Within HSE06 hybrid DFT, near-interface N vacancy in Si3N4/GaN(1-100) (layer: amorphous Si3N4, distance from interface 2: 3.5 Å, bonded atoms: 3 Si) (remark: one site in one model; shallow levels aren't counted; the defect moves or rebonds away from this site) is found to have a stable defect charge at E_F − E_V = 0, with E_V that of GaN of 1 e and a lowest-energy charge state with the Fermi level at the GaN CBM of -1 e.